Zr6Ti4MgAg in I4/mmm
functional: r2SCAN+rVV10
density of states N(E) averaged over approximately E<sub>F</sub> ± 0.4 eV: 1.074 states/eV per atom

Hf3PtS3Se5 in P3m1, -2% biaxial strain in the (0001) plane
functional: r2SCAN+rVV10
remark: without LO-TO splitting
ω<sub>max</sub>(Γ): 334 1/cm

MgZnTe2 in P-4m2, -2.25% biaxial strain in the (001) plane
functional: r2SCAN+D4
volume per atom: 30.1 Å3/atom

Mg2PSb3 in Cmc21
functional: GGA-PBEsol
remark: without LO-TO splitting
ω<sub>max</sub>(Γ): 326 1/cm

AgTa in P4/mmm, no. 123
functional: rMS-RPBEl
density of states N(E) averaged over approximately E<sub>F</sub> ± 0.2 eV: 0.862 states/eV per atom
⟨v<sub>F</sub>⟩: 5.672 10⁵ m/s

WGa<sub>2</sub>Ba<sub>3</sub>O<sub>9</sub> in P-3m1, no. 164
functional: LDA
calculated bandgap: 2.51 eV

hexagonal molybdenum ditelluride, (0001) in-plane biaxial strain of -1%
functional: PBEsol on HSE06 bands + SOC
remark: doubtful
300 K electron mobility averaged over x, y and z: 167.9 cm2/V·s
directionally averaged electron mobility in the plane of the applied strain at T = 300 K: 162.0 cm2/V·s
electron mobility μ<sub>⊥</sub> (perpendicular to the strained plane, T = 300 K): 179.7 cm2/V·s

AlCuY<sub>2</sub> in Fm-3m, no. 225
functional: r²SCAN
mass per unit volume: 4.918 g/cc
nearest-neighbor distance averaged over all atoms: 3.087 Å
lattice parameter along the a axis: 7.130 Å
average Al-site bond length (8 nearest neighbors): 3.087 Å

Ca2Pt5AuAl4 in Cmmm
functional: HSE
calculated bandgap: 0.00 eV

Ag<sub>2</sub>B<sub>2</sub>SeTe<sub>3</sub> in C2, no. 5, (001) in-plane biaxial strain of +3%
functional: HSE
calculated bandgap: 1.78 eV

Al<sub>3</sub>ZrHf<sub>2</sub> in Cmmm, no. 65
functional: HSE
remark: without LO-TO splitting
ω<sub>max</sub>(Γ): 303 1/cm

Nb<sub>2</sub>Ta<sub>2</sub>CN in P3m1, no. 156, (11-20) in-plane biaxial strain of +2%
functional: GGA-PBEsol
remark: without LO-TO splitting
ω<sub>max</sub>(Γ): 654 1/cm